Calculated properties

formula	space group	system	functional	relative contribution of four-phonon processes to the scattering of heat-carrying modes at 300 K, from the Boltzmann transport equation with HSE06 [%]	phonon MFP at 50% of cumulative κ$_L$ at 300 K from the HSE06 Boltzmann transport equation [nm]
WFeBa$_2$O$_6$	I4/mmm	temperature: 300	HSE06	6.5	11.3
V$_7$InO$_{18}$	P1	temperature: 300	HSE06	45.5	4.0
Ag$_3$CuMg$_4$Sb$_4$	Cc	temperature: 300	HSE06	16.8	13.4
V$_2$Ag$_2$Te$_3$	P6$_3$/mmc	temperature: 300	HSE06	11.6	29.2